Task: estimate the RPBE on rescaled r2SCAN geometries (VASP) result for Au-site Pb at the (111) ISF in cubic Au [No. 225] (vs. its position in the bulk host) (remark: not checked against measurements).
Answer: E_site at d = 1.2 Å from the fault center (hexagonal layer) -0.087 eV and relative energy of the site with local cubic stacking at a distance of 3.6 Å from the middle of the fault -0.032 eV

Q: What does DD-PBE0 on HSE06 geometries give for a cobalt atom occupying a silicon lattice site (Co_Si) in 4H-SiC (4H polytype, charge -1, spin 2, on the hexagonal site of Si, about Cs symmetry, nucleus: C with 3 Si at 1.84 to 1.85 Å and 1 Co at 2.00 Å, 2.0 Å from the atom with the most spin) (remark: the ground state is unsure)?
A: The ¹³C isotropic hyperfine parameter a_iso is 9.12 MHz, the axial component b of the carbon-13 hyperfine tensor (A∥ = a + 2b) is 3.67 MHz and the Voronoi spin population of the atom is 0.173 electrons.

Task: estimate the PBE0-D3(BJ) result for gaseous WCl5(OMe2).
Answer: shortest centre–ligand W–Cl bond length 2.250 Å, longest W–Cl coordination distance at the W center 2.304 Å, coordination bond length W-O, central atom to ligand 2.190 Å, q(W) of the central atom, IAO 1.30 e and Bader charge of the central W atom 2.42 e

Task: estimate the r2SCAN+rVV10 result for tBuNH2 adsorbed on Si(100)-(2×1), with one Cl on each dimer atom (coverage 0.85 per nm², reacted: its N on 1 Si, Cl came loose from the slab, and in the surface 1 Si-Cl bond opened) (remark: not checked against measurements; other products may be lower).
Answer: energy change on reactive adsorption of the gas-phase molecule (negative if exothermic) -0.34 eV

Task: estimate the DFT-PBEsol result for Sr-substituted polar orthorhombic ZrO2 with Sr on 3.12% of cation sites and 1.56% of the O sites vacant to compensate it (Zr31SrO63 SQS (one configuration), (001) film, in-plane strain 0% biaxial, single domain, long axis labelled 1, polarization axis labelled 3 with its sense taken from the fluorite parent) (remark: not checked against measurements).
Answer: elastic constant C44 78 GPa, elastic constant C55 76 GPa and elastic constant C66 108 GPa

Task: estimate the RPBE ΔSCF on r2SCAN+rVV10 geometries result for a surface Ru atom (bonded to H and 9 Ru; 1.2 Å below the adsorbate-free surface's top heavy atom) beside intact adsorbed SiMe3(NMe2) on Ru(0001), with a quarter layer of O in hcp hollows (2×2) (coverage 0.99 per nm²) (remark: its lab check passed, but had no case like this).
Answer: ruthenium 3d5/2 electron binding energy below the Fermi level after calibration against a single experimental peak 279.58 eV and XPS chemical shift of Ru 3d5/2 from the substrate component -0.42 eV

Task: estimate the RPBE//r2SCAN+rVV10 result for the reaction O-H* + O-GaEt2* → (O)2GaEt* + C2H6 (later ligand exchange; following O-H* + GaEt3 → O-GaEt2* + C2H6; the grafted Ga is bonded to one O and one OH of the surface) on hydroxylated wurtzite ZnO(0001) surface with a bridging OH density of 5.6 nm⁻² (surface supercell of 1.08 nm²) (remark: r2SCAN+rVV10 missed its lab check on barriers; may be largely strain; the polar slab has an unscreened field).
Answer: activation energy 1.05 eV and reverse reaction barrier relative to the adsorbed product state 0.86 eV

Q: What does PBE0-D3(BJ)//ωB97X-D3(BJ) give for the gas-phase dissociative electron attachment e⁻ + GeCl3(Me-amd) → GeCl3⁻ + Me-amd (Me-amd: N,N'-dimethylacetamidinato) (remark: not checked against measurements)?
A: The 0 K thermochemical threshold energy is -0.52 eV.